- calcite-type ScBO3, N replacing O (N_O), 8.33% N doping: DFT (PBEsol) net spin moment of the cell 1 μB, largest spin moment on one atom 0.279 μB
- MnO (space group R-3m), Cl substituting for O, 1 in 14: DFT (r2SCAN) (remark: doubtful) net spin moment of the cell 0.000 μB, largest spin moment on one atom 4.440 μB
- CdZnSSe (space group P3m1), Bi substituting for Se (next to 3 Cd and 1 Zn), 1 in 8: DFT (PBE) (remark: doubtful: the moment doesn't fit the electron count, so bands are partly filled on this k-mesh) net spin moment of the cell 0.669 μB, largest spin moment on one atom 0.195 μB
- ordered Sn0.5Si0.5O2 (space group P21), neutral Si-site vacancy (V_Si), 24-site supercell: HSE06@PBE (remark: doubtful: a single step from semilocal orbitals may not be sound here) net spin moment of the cell 4 μB, largest spin moment on one atom 0.632 μB
- calcite-type NiCO3, Au replacing Ni (Au_Ni), on 1 of 8 sublattice sites: PW91 net spin moment of the cell 1 μB, largest spin moment on one atom 1.542 μB
- In2AlGaN4 (space group Pm), neutral N self-interstitial (N_i), 32-site supercell: DFT (PBE) net spin moment of the cell 1.074 μB, largest spin moment on one atom 0.307 μB
- β-Ge3N4 (space group P63/m), neutral Ge vacancy, 28-atom cell: DFT (PBEsol) net spin moment of the cell 4 μB
- Ni23B6 (space group Fm-3m), neutral Ni self-interstitial (Ni_i), 29-site supercell: DFT (r2SCAN) net spin moment of the cell 5.002 μB, largest spin moment on one atom 0.714 μB
- ordered In0.5Al0.5N (space group P3m1), neutral N-site vacancy (V_N) (site 5 of 6), 36-site supercell: WC (remark: doubtful: the moment doesn't fit the electron count, so bands are partly filled on this k-mesh) net spin moment of the cell 0.818 μB, largest spin moment on one atom 0.125 μB
- ScGa2AlO6 (space group R3), N replacing O (N_O) (site 2 of 2), 8.33% N doping: DFT (PBEsol) net spin moment of the cell 1 μB, largest spin moment on one atom 0.497 μB
- In2GaAlO6 (space group P-6m2), Hg replacing In (Hg_In), on 1 of 6 sublattice sites: DFT (r2SCAN) net spin moment of the cell 1 μB, largest spin moment on one atom 0.131 μB
- cubic GaN, Si replacing N (Si_N), on 1 of 16 sublattice sites: RPBE net spin moment of the cell 0.934 μB, largest spin moment on one atom 0.148 μB